DFT results

PBE0-D3(BJ)//ωB97X-D3(BJ) run on the gas-phase ion-pair formation e⁻ + Mo(EtCp)(CO)2(NO) → Mo(EtCp)(CO)2⁺ (rearranged) + NO⁻ + e⁻ (remark: not checked against measurements; a ground state's spin is unsure) finished: E_th (thermochemical, 0 K) = 9.97 eV